{"compound": "polar orthorhombic (Pca21) HfO2 with Y on 6.25% of the cation sites and F on 3.12% of the anion sites", "system": "stress-free, one quasi-random Hf30Y2O62F2 cell", "method": "HSE06", "remark": "not checked against measurements", "unit-cell dimension a [Å]": 5.264, "lattice constant b [Å]": 5.052, "cell parameter c [Å]": 5.088}
{"compound": "B2 ScAg", "space_group": "Pm-3m, no. 221", "experiment": "a = 3.412 Å (CsCl type, 298 K)", "method": "RPBE", "length of lattice vector a [Å]": 3.479}